First-principles data

Formula; Symmetry; System; experiment; Functional; Remark; Result
Pt6CoNiGe4Si4; Cm; -; -; PET-OMat-S (machine-learned potential); -; V/N 15.2 Å3/atom
MnBi2Te4; R-3m; isolated sheet, 2-layer; -; HSE06 hybrid DFT; -; EA 3.83 eV
AlBN2; R3m; oxygen substituting for nitrogen (site 4 of 4), substituted fraction x = 1/16; -; DFT (PBE); -; "unit-cell parameter a 3.006 Å; cell length c 27.20 Å; mean distance between the dopant and its 4 nearest neighbours 2.076 Å; volume change per atom 7.692 %"
Co3Ag; Pmmn; (100) surface, 4.1 Å film; -; EAM (force field); -; γ_surf 1.46 J m-2
Ir2Co; Immm; -; -; DFT (PBEsol); doubtful; net spin moment 0.22 μB per atom
SnPt2S3Se3; Cm; isolated sheet, thickness 1 layer; -; SCAN; doubtful: it includes the strain energy of another functional's geometry; formation enthalpy -0.47 eV/atom
potassium hexafluorohafnate; C2/c; -; -; HSE06 hybrid DFT; -; calculated bandgap 8.65 eV
Y5Pb3; P63/mcm; neutral hydrogen at an interstitial site, 32-atom supercell, Pb-rich conditions; -; DFT-LDA; doubtful: it includes the strain energy of another functional's geometry; formation energy -0.88 eV
As2Se3; C2/m; sheet, 1 layer; -; r2SCAN+D3(BJ); -; cleavage energy E_cl 0.40 J m-2
W6RhPt; P4/mmm; Zn substituting for Pt, 1 in 4; -; DFT (PBEsol); -; DOS within ~0.4 eV of E_F 0.801 states/eV per atom
AlRhCo2; Pmmm; (110) surface, 4.2 Å film; -; DFT-LDA; doubtful: it includes the strain energy of another functional's geometry; γ_surf 2.25 J m-2
HfTaSe4; P2/m; -; -; PBE+D3(BJ); -; "unit-cell parameter a 6.078 Å; unit-cell parameter b 3.562 Å; cell length c 6.193 Å; mass density 8.364 g cm⁻³; ⟨d_NN⟩ 2.613 Å; β (conventional cell) 90.11 °"
LiGa3; Pm-3m; (1 1 1) facet, 7.0 Å slab; -; SCAN; -; calculated bandgap 0.00 eV
zirconium diarsenide; Pnma; -; -; DFT (PBE); -; DOS within ~0.4 eV of E_F 0.190 states/eV per atom
zirconium carbosulfide MAX phase; P63/mmc; chlorine substituting for sulfur, substituted fraction x = 1/8; -; DFT (PBEsol); -; DOS within ~0.4 eV of E_F 0.257 states/eV per atom
MgCdZn2O4; I-42m; -; -; WC; -; "m_h* (harmonic average over directions) 0.509 m₀; Hill shear modulus 30.71 GPa; Young's modulus (Voigt–Reuss–Hill average) 85.46 GPa; highest Γ-point phonon frequency of the simulation cell 558.4 1/cm; ΔH_mix relative to CdZnO2 (P-4m2) and MgZnO2 (P-4m2) -0.829 meV/atom; Hill-averaged Poisson ratio 0.392"
TiGeSi; F222; (1 1 0) facet, 8.4 Å slab; -; DFT (PBEsol); -; γ_surf 2.13 J m-2
Zn2Sn3O8; P63mc; N substituting for O (next to 3 Sn), 1 in 16; -; r2SCAN meta-GGA; -; "total magnetization of the cell 1 Bohr magnetons; largest local magnetic moment (spin contribution) 0.553 Bohr magnetons"
rock-salt HfN; Fm-3m; neutral N interstitial, 32-atom cell, Hf-rich; -; DFT-LDA; -; formation energy 7.26 eV
ZrPtSi2; Pmn21; (1 0 0) facet, 6.1 Å slab; -; WC; doubtful: it includes the strain energy of another functional's geometry; γ_surf 1.48 J m-2
2H-tin disulfide; -; isolated sheet, 2-layer; SnS2 (P-3m1): electron affinity 4.16 eV (single crystal, 300 K, slight surface contamination, possible band bending, XPS and IPES); revPBE+D3(BJ); -; EA 5.40 eV
Cd3ZnSe4; P3m1; neutral vacancy on the selenium sublattice (site 2 of 4), 32 atoms/cell; -; DFT (PBE); -; "avg. 1NN radial relaxation around the defect (+ outward, − inward) -0.020 Å; greatest distance moved by any host atom 0.940 Å"
D022 vanadium trialuminide; I4/mmm; neutral antisite aluminum on the vanadium sublattice, 36 atoms/cell; -; DFT (PBE); -; DOS within ~0.4 eV of E_F 0.377 states/eV per atom
In4Se3S; Pmn21; isolated sheet, thickness 1 layer; -; PBE+D3(BJ); doubtful; EA 4.44 eV